First-principles data

Within PBEsol on HSE06 geometries, an N vacancy (charge +1; 6.0 Å into the GaN from the interface at the N face (000-1) of GaN; nearest its centre are Ga at 2.0 Å, Ga at 2.0 Å and Ga at 2.0 Å) in a stack of Si3N4 on polar GaN surfaces (remark: atoms' shifts narrowly missed their lab check; one small model of the interface) is found to have an initial-state Ga 2p binding-energy shift caused by the defect (mean over 4 atoms 2.0 Å from the defect's centre) of 0.94 eV, an initial-state N 1s binding-energy shift caused by the defect (mean over 2 atoms 3.1 Å from the defect's centre) of 0.52 eV, an initial-state N 1s binding-energy shift caused by the defect (mean over 10 atoms 3.2 Å from the defect's centre) of 0.48 eV and an initial-state Ga 2p binding-energy shift caused by the defect (one atom 3.2 Å from the defect's centre) of 0.36 eV.

Interstitial H (charge +1; 2.2 Å into the GaN from the interface at the Ga face (0001) of GaN; nearest its centre are H at 0.0 Å, N at 1.0 Å and Ga at 2.0 Å) in a stack of Al2O3/GaN(0001) interface was studied in PBEsol on HSE06 geometries (remark: atoms' shifts narrowly missed their lab check; one small model of the interface; the glass has partly ordered), where its initial-state Ga 2p binding-energy shift caused by the defect (one atom 3.2 Å from the defect's centre) equals 0.37 eV, its initial-state Ga 2p binding-energy shift caused by the defect (one atom 3.3 Å from the defect's centre) equals 0.38 eV, its initial-state N 1s binding-energy shift caused by the defect (one atom 3.4 Å from the defect's centre) equals 0.35 eV and its initial-state N 1s binding-energy shift caused by the defect (one atom 3.5 Å from the defect's centre) equals 0.34 eV.